r²SCAN run on Janus SSeSn, 2D sheet, thickness of 5 layers (remark: doubtful) finished: CBM depth below vacuum = 6.1 eV
PBE0@PBE run on O2PbSn (P4/nmm), 2D sheet, thickness of 2 layers finished: CBM depth below vacuum = 1.7 eV
vdW-DF2 run on delta-GaSe (P63mc), sheet, 2 layers finished: CBM depth below vacuum = 4.2 eV [measured: GaSe (phase not stated): electron affinity 3.35 eV]
PBE+D3(BJ) run on Sb2Se3 (Pnma), 2D sheet, thickness of 2 layers finished: CBM depth below vacuum = 4.2 eV [measured: Sb2Se3 (Pnma): electron affinity 4.15 eV]
WC run on LaYO3 (R32), (10-10) surface, 5.2 Å film finished: CBM depth below vacuum = 1.3 eV
PBE+D4 run on C, silicon substitutional (Si_{C}) in a sheet, substituted fraction x = 1/32 (remark: doubtful) finished: CBM depth below vacuum = 4.4 eV
GGA-PBE run on O2Sn, thin film exposing the (001) face, roughly 8 Å in thickness, outermost Sn sites occupied by Ge finished: CBM depth below vacuum = 6.9 eV
DFT-LDA run on (11-20)-oriented MgN2Si surface (R-3m), 5.7 Å thick layer finished: CBM depth below vacuum = 2.7 eV
GGA-PBE run on (001)-oriented N5Sc4Y surface (I4/m), 9.2 Å thick layer finished: CBM depth below vacuum = 3.2 eV
PBE0 run on (110)-oriented InN2Sc surface (P4/mmm), 11.4 Å thick layer finished: CBM depth below vacuum = 2.9 eV
GGA-PBE run on In2GaP3 (I-4m2), (100) surface, 6.1 Å film finished: CBM depth below vacuum = 4.7 eV
GGA-PBEsol run on (110)-oriented AlGaN2 surface (P4/mmm), 4.1 Å thick layer finished: CBM depth below vacuum = 3.4 eV